Simulation summary

According to harmonic transition-state theory on r²SCAN+rVV10//rev-vdW-DF2, dissociation of adsorbed CH into C* and H* on Mo(111) (remark: the same calculation in rev-vdW-DF2 missed its lab check on barriers) has a log10(k_f/s⁻¹) at 200 °C of 6.2, a log10(k_f/s⁻¹) at 300 °C of 7.5, a log10(k_f/s⁻¹) at 400 °C of 8.4 and a log₁₀(k_−1/s⁻¹), reverse step, per site with θ = 1 for each reacting adsorbate, T = 300 °C of 6.4.

At the B3LYP-D4/C-PCM level, Ge–S oxidation by Br2(aq) in GeS2 modeled as the GeH2(OH)-SGeH3 cluster (with 3 extra water molecules treated explicitly, 1 mol L⁻¹ etchant, oxidation via a multistep mechanism) (remark: this method missed its lab check; the vibrations don't confirm a saddle; B3LYP-D4 and ωB97M-V disagree, so the saddle may be misplaced) shows a ΔG at 25 °C from the lower to the upper of the two points defining the ωB97M-V barrier of -3.9 kJ/mol.

According to HSE, interstitial carbon diffusion in alpha-quartz GeO2 (path: the lowest for long-range travel along one line, charge 0) (remark: a rival form or path lies close; not checked against measurements) has a migration volume ΔV_m = ∂E_m/∂P of 0.3 Å^3, a strain derivative of the migration barrier for biaxial strain in the (001) plane (tensile positive) of -90 meV/%, a lower limit over orientations of the slope of hopping barrier versus tensile strain, uniaxial loading along [100] of -50 meV/% and a largest (most positive) strain coefficient of the migration energy among orientations, under uniaxial tension along [100] of -14 meV/%.

At the LAK level, LuCu2 in Imma (crystal structure from r²SCAN, cell edges a, b, c in order of increasing length) shows a ballistic conductance per unit area across the (111) plane of 0.739 ×10¹⁵ S/m².